Calculations on chromium at the lanthanum position (CrLa) in hexagonal La2O3 (spin state with total moment 3 μB for defect charge 0 and 4 μB for defect charge -1) with DFT-r2SCAN (remark: the host also self-traps holes; such energies were too low in their lab check) yield a vertical emission energy if radiative (hole capture at charge -1) of 0.92 eV and a vertical photoionization energy (hole release from charge 0) of 4.09 eV. Calculations on Tc on Zr's site in monoclinic ZrO2 (P21/c) (net spin 1 μB at charge -2 and 2 μB at charge -3) with HISS (remark: the spin is unsure; a lower electronic state was found; one charge is never the lowest (negative U); the host also self-traps holes; such values missed their lab check) yield a vertical emission energy if radiative (hole capture at charge -3) of 3.87 eV. With DFT-HSE06, we obtain for nitrogen at the oxygen position paired with nitrogen at the oxygen position (NO–NO) in monoclinic HfO2 (P2_1/c) (3-fold Hf-coordinated O site (mean distance 2.08 Å) and 3-fold Hf-coordinated O site (mean distance 2.08 Å), total magnetic moment 1 μB for q = +3 and 2 μB for q = +2, metastable configuration for q = +3) (remark: it has rearranged away from the named sites; the spin is unsure; such energies were too low in their lab check) a vertical emission energy if radiative (electron capture at charge +3) of 2.44 eV and a vertical photoionization energy (electron release from charge +2) of 5.12 eV. Calculations on sulfur at the oxygen position (SO) in HfZrO4 (Pc) (at an O site coordinated by 2 Hf and 1 Zr (mean distance 2.11 Å), magnetic moment 1 μB in charge state +3 and 0 μB in charge state +2, metastable configuration in charge state +3) with HISS (remark: one charge is never the lowest (negative U); such values missed their lab check) yield a vertical emission energy if radiative (electron capture at charge +3) of 4.14 eV.